Calculations on CaMg2WO6 (R3) with DD-r²SCANH yield a computed Eg of 6.07 eV. Calculations on RhPSe (P213) with HSE06 yield a computed Eg of 1.89 eV. Calculations on ordered Mg0.8Zn0.2O (Immm) with PBEsol yield a computed Eg of 3.20 eV. Calculations on AsSeCl (P3m1) (-1.5% isotropic strain within the (0001) plane) with revM11 yield a computed Eg of 6.01 eV. Experimentally, unstrained BaO (Fm-3m) has a band gap of 3.9 eV. With WC, we obtain for rock-salt BaO (Fm-3m) (+1% biaxial strain in the (110) plane) a computed Eg of 1.89 eV. With RS-DDH+SOC, we obtain for KNaTiWN4 (I-4) a computed Eg of 3.52 eV. With r2SCAN, we obtain for BeAl2Te2Se2 (P1) a computed Eg of 2.37 eV. With r2SCAN, we obtain for Al4AsSbBi2 (P2/m) (at 2 GPa) a computed Eg of 0.00 eV. With DD-PBE0, we obtain for ordered CdS0.5Te0.5 (Pmn21) (at p = 1.5 GPa) a computed Eg of 1.32 eV. With PBEsol, we obtain for GaBi (P4/nmm) (on the lattice of InBi) a computed Eg of 0.00 eV. With HSE12, we obtain for SrCaAuZn (Amm2) a computed Eg of 0.00 eV. Calculations on GaAl3PAs3 (Cm) with HSE06 yield a computed Eg of 2.07 eV.